Simulation summary

RPBE//r²SCAN+rVV10 predicts that the reaction 1/2 H2(g) → H(surface) on 1L-MoS$_{2}$ after adsorption of 5.7 H/nm² (1.40 nm² supercell) (remark: not checked against measurements; this coverage is unstable against its neighbours, or a lower structure was missed) has an average ΔE of reaction over the coverage range from zero to the present coverage of 1.49 eV and an average reaction energy from 2.9 per nm² to this coverage of 1.34 eV. PBE0-D3(BJ)//ωB97X-D3(BJ) gives the gas-phase dissociative electron attachment e⁻ + SiH3(NSi2H6) → SiH3⁻ + NSi2H6 (remark: not checked against measurements) an E$_{th}$ (thermochemical, 0 K) of 3.13 eV. DFT-HSE06 predicts that a complex of an arsenic substitutional on nitrogen and an arsenic substitutional on nitrogen in wurtzite gallium nitride in P6$_{3}$mc, No. 186 (lowest-energy configuration for each charge state) (remark: not checked against measurements) has a (+1/0) charge transition level above the VBM at -1.5% hydrostatic volume change of 1.372 eV, a (+1/0) charge transition level above the VBM at +1.5% hydrostatic volume change of 1.323 eV, a (+1/0) charge transition level above the VBM at -2% biaxial strain in the (001) plane of 1.471 eV, a (+1/0) charge transition level above the VBM at +2% biaxial strain in the (001) plane of 1.108 eV, a (+1/0) charge transition level above the VBM at -1% strain under uniaxial stress along [100], most favorable defect orientation of 1.412 eV and a (+1/0) charge transition level above the VBM at +1% strain under uniaxial stress along [100], most favorable defect orientation of 1.332 eV. RPBE predicts that a single Zr vacancy at the mixed Si/Zr-terminated Zr$_{2}$Si(211) surface (CuAl$_{2}$ type) (without reconstruction, thermodynamically most stable termination) (remark: the same calculation in r2SCAN missed its lab check on pure metals' adatoms; its lowest form is Si vacancy plus Si on Zr's site; a lower path may exist; uses lower magnetic states in which it wasn't relaxed; this ideal face wouldn't be stable in equilibrium) has an E$_{m}$ (⊥ [$\bar{1}$11]) of 2.71 eV, a diffusion activation energy Q = E$_{f}$ + E$_{m}$ across [$\bar{1}$11], stoichiometric crystal at 300 °C of 3.04 eV and an energy barrier for migration transverse to [$\bar{1}$11] from the lowest metastable minimum on the path of 2.48 eV. DFT-r2SCAN gives an antimony substitutional on indium in zinc-blende indium phosphide (q = +2) (remark: such values missed their lab check, which had only other elements; one k-point can split like atoms by about 0.3 eV) a P 2p binding-energy shift from the defect-free crystal in the initial-state approximation (average of 4 atoms 2.5 Å from the defect center) of 1.24 eV and an In 3d binding-energy shift from the defect-free crystal in the initial-state approximation (average of 11 atoms 4.2 Å from the defect center) of 0.58 eV. HSE06-D3(BJ)//r²SCAN+rVV10 gives the reaction O-H* + RuCpEt(CO)2 → O-RuEt(CO)2* + CpH (RuCpEt(CO)2 = dicarbonyl(cyclopentadienyl)(ethyl)ruthenium) at a full inhibitor layer of (dimethylamino)trimethylsilane (bound by SiMe3(NMe2) + H* → SiC3H9* + C2H7N; 2.8 per nm²) on a-SiO$_{2}$ slab with 4.1 surface OH per nm² (surface cell area 1.45 nm²) (remark: not checked against measurements; one patch of a glass that a learned potential made; the separated products may be too high; the slab has a lower form) an overall reaction energy, separated reactants to separated products of 2.66 eV. r²SCAN (VASP) gives C on Si's site at the stacking fault (4,1) on (0001) in SiC in P63mc (4H polytype, Zhdanov numbers counted towards the Si face, charge 0) a relaxation volume at a bulk-like site far from the fault plane of -9.6 Å3. r²SCAN+rVV10 gives Ti(NMe2)4 adsorbed on hydroxylated monoclinic ZrO2(-111), with 4.5 bridging OH per nm² (not dissociated, surface concentration 0.75E14 cm-2) (remark: a bond of the surface opens) an adsorption-induced deformation energy of the surface of 1.12 eV, a distortion energy of the adsorbate, E$_{dist}$,ads of 1.42 eV, an adsorbate-surface interaction energy relative to the deformed fragments of -4.24 eV and a nonlocal vdW term of the adsorption energy of -1.03 eV. PBE0-D3(BJ)//ωB97X-D3(BJ) predicts that the gas-phase dissociative electron attachment e⁻ + SiCl(OMe) → SiCl⁻ + OCH3 (remark: not checked against measurements) has an E$_{th}$ (thermochemical, 0 K) of 3.26 eV. r²SCAN + a Boltzmann size-effect model gives CrB-type ZrAl ((100) surface orientation, [001] transport direction, no grain boundaries, purely diffuse surface scattering) (remark: not checked against measurements; its bulk resistivity comes from a calculation that missed its lab check) a ρ$_{film}$ (5 nm, 295 K) of 58.6 μΩ·cm, a ρ$_{film}$ (10 nm, 295 K) of 50.5 μΩ·cm and a ρ$_{film}$ (20 nm, 295 K) of 46.2 μΩ·cm. r²SCAN-D4//ωB97X-D3(BJ) gives the gas-phase reaction Hf(CH3O)3Cp + B(OH)(OSiH3)2 → Hf(OB(OSiH3)2)(CH3O)3 + CpH (second reactant: a molecular model of boron's hydroxyl; surface modeled: silica) (remark: not checked against measurements; another of the model's groups binds in the highest saddle, which may lie too low; part of the path wasn't followed, so the barrier may be higher) an enthalpic barrier at 298 K from infinitely separated reactants along the singlet reaction path of 31.4 kJ/mol. rev-vdW-DF2 predicts that Zn(C$_{2}$H$_{5}$)$_{2}$F_ads + WF$_{5}$_ads → W(C$_{2}$H$_{5}$)F$_{5}$_ads + Zn(C$_{2}$H$_{5}$)F_ads over W(110) (remark: this method missed its lab check; an adsorbate has partly split; a reactant or product has no intact minimum; further bonds break past the saddle) has an energy barrier measured from the isolated adsorbed reactants of 1.06 eV.